Computed values

- the reaction (CH3)3CNH2* → CH3C(CH2)(CH3)NH2* + H* on Ru(0001) precovered with 3.1 Me-amd per nm², 1.59 nm² cell, Me-amd: N,N'-dimethylacetamidinate: rev-vdW-DF2 C–H distance in the transition state, breaking bond 1.51 Å, modulus of the imaginary harmonic frequency of the transition structure on a rigid slab 1000 1/cm, net charge on the adsorbate at the saddle point (Bader partitioning) -0.14 e, ZPE correction to E_a,fwd -0.14 eV
- reaction Rh(C2H4)2(acac)* → Rh(CH3C(O)CHC(CH2)O)(C2H4)2* + H* on Rh(211) precovered with 5.6 CH3 per nm², 1.78 nm² cell, acac: acetylacetonate: rev-vdW-DF2 C–H distance in the transition state, breaking bond 1.45 Å, modulus of the imaginary harmonic frequency of the transition structure on a rigid slab 732 1/cm, net charge on the adsorbate at the saddle point (Bader partitioning) -0.42 e, ZPE correction to E_a,fwd -0.15 eV
- surface reaction CH₃N(CH₂)CH₃* → CH₃N(CH)CH₃* + H* on aluminum-terminated D023-ZrAl₃(110): rev-vdW-DF2 C–H distance in the transition state, breaking bond 1.72 Å, modulus of the imaginary harmonic frequency of the transition structure on a rigid slab 1016 1/cm, net charge on the adsorbate at the saddle point (Bader partitioning) -1.59 e, ZPE correction to E_a,fwd -0.20 eV
- *CH₃C(CH₂)CH₃ → *CH₃C(CH)CH₃ + *H on Mo₅Si₃(110) (Si-terminated): rev-vdW-DF2 C–H distance in the transition state, breaking bond 1.67 Å, modulus of the imaginary harmonic frequency of the transition structure on a rigid slab 999 1/cm, net charge on the adsorbate at the saddle point (Bader partitioning) -1.50 e, ZPE correction to E_a,fwd -0.16 eV
- the reaction CH3N(CH)CH2* → CH3N(CH)CH* + H* on Al/Ru-terminated RuAl(110): rev-vdW-DF2 C–H distance in the transition state, breaking bond 1.49 Å, modulus of the imaginary harmonic frequency of the transition structure on a rigid slab 765 1/cm, net charge on the adsorbate at the saddle point (Bader partitioning) -0.94 e, ZPE correction to E_a,fwd -0.19 eV
- reaction Ir(Me-amd)(CO)₂* → Ir(CH₃NC(CH₃)NCH₂)(CO)₂* + H* on Ir(111) precovered with 5.0 C₂H₅ per nm², 1.61 nm² cell, Me-amd: N,N'-dimethylacetamidinate: rev-vdW-DF2 C–H distance in the transition state, breaking bond 2.02 Å, modulus of the imaginary harmonic frequency of the transition structure on a rigid slab 99 1/cm, net charge on the adsorbate at the saddle point (Bader partitioning) 0.16 e, ZPE correction to E_a,fwd -0.16 eV
- reaction Ni(acac)* → Ni(CH3C(O)CHC(CH2)O)* + H* on Al-terminated NiAl(100), acac: acetylacetonate: rev-vdW-DF2 C–H distance in the transition state, breaking bond 1.65 Å, modulus of the imaginary harmonic frequency of the transition structure on a rigid slab 900 1/cm, net charge on the adsorbate at the saddle point (Bader partitioning) -4.43 e, ZPE correction to E_a,fwd -0.18 eV
- the reaction Mo(PhEt)2* → Mo(cyclo[C(CHCH3)CHCHCHCHCH])(PhEt)* + H* on Mo(110) precovered with 9.1 CO per nm², 1.75 nm² cell, PhEt: ethylbenzene: rev-vdW-DF2 C–H distance in the transition state, breaking bond 1.58 Å, modulus of the imaginary harmonic frequency of the transition structure on a rigid slab 912 1/cm, net charge on the adsorbate at the saddle point (Bader partitioning) -0.12 e, ZPE correction to E_a,fwd -0.26 eV
- reaction Ni(acac)2* → Ni(CH3C(O)CHC(CH2)O)(acac)* + H* on Ni/Si-terminated NiSi(111) precovered with 7.8 Ni per nm², 1.54 nm² cell, acac: acetylacetonate: rev-vdW-DF2 C–H distance in the transition state, breaking bond 1.60 Å, modulus of the imaginary harmonic frequency of the transition structure on a rigid slab 1065 1/cm, net charge on the adsorbate at the saddle point (Bader partitioning) -0.50 e, ZPE correction to E_a,fwd -0.16 eV
- dissociation of adsorbed CH₂CO into adsorbed CHCO and H on Cu(111): rev-vdW-DF2 C–H distance in the transition state, breaking bond 1.55 Å, modulus of the imaginary harmonic frequency of the transition structure on a rigid slab 1133 1/cm, net charge on the adsorbate at the saddle point (Bader partitioning) -0.29 e, ZPE correction to E_a,fwd -0.17 eV
- surface reaction Co(CH₂CHCH₂)(CO)₃(ads) → Co(CH₂CHCH)(CO)₃(ads) + H(ads) on Co/Si-terminated CoSi(100) initially covered with CO at 3.8 per nm², cell cross-section 1.56 nm^2: rev-vdW-DF2 C–H distance in the transition state, breaking bond 1.17 Å, modulus of the imaginary harmonic frequency of the transition structure on a rigid slab 402 1/cm, net charge on the adsorbate at the saddle point (Bader partitioning) -1.69 e, ZPE correction to E_a,fwd -0.11 eV